DFT results

PET-MAD-S 1.6 (machine-learned potential) predicts that a (11-20) slab of ordered InP0.5Sb0.5 [P3m1, trigonal] (8.9 Å slab) has a surface energy of 0.40 J/m2. PBE+D3(BJ) gives a (010) slab of ordered AlP0.5As0.25Sb0.25 [Cm, monoclinic] (8.1 Å slab) an electron affinity of 4.06 eV. PBEsol gives ordered Mg0.2Hg0.6Zn0.2Te [Imm2, orthorhombic] a lowest optical phonon at the zone centre (negative if imaginary) of 19.09 cm⁻¹. optB86b-vdW predicts that tetragonal perovskite AgCsF3 has a density of states within about 0.4 eV of the Fermi level of 0.250 states/eV per atom. PBEsol predicts that 2H-CuInO2 [P63/mmc] has a lattice constant a of 3.310 Å and a lattice constant c of 11.54 Å. PBEsol gives a (110) slab of ordered Mg0.75Zn0.25O [P4/mmm, tetragonal] (10.6 Å slab) an ionization energy of 4.81 eV. PBEsol+D3(BJ) gives a (11-20) slab of AlBN2 [R3m, rhombohedral] (4.3 Å slab) an electron affinity of 3.78 eV. MACE-MPA-0 (machine-learned potential) predicts that a (100) slab of monoclinic AlGaO3 (11.5 Å slab) has a surface energy of 0.63 J/m2. PET-OMat-S (machine-learned potential) predicts that ordered In0.5Ga0.5Bi [P-4m2, tetragonal] has a formation energy of 0.06 eV/atom. PBE predicts that a (111) slab of L12 Ni3Pt [Pm-3m, cubic] (6.3 Å slab) has a surface energy of 1.78 J/m2. r²SCAN+D3(BJ) predicts that the neutral point defect Sb(Bi) (next to 4 Se and 2 Te) in a sheet of Bi2InSbSe3Te3 (20 atoms per supercell) has an electron affinity of 4.75 eV. PBE gives a (111) slab of fluorite-type BaF2 (7.2 Å slab) a mean distance to the nearest neighbour of 2.651 Å, a distance between the film's outermost nuclei of 5.219 Å and a shortest distance between two atoms of 2.632 Å.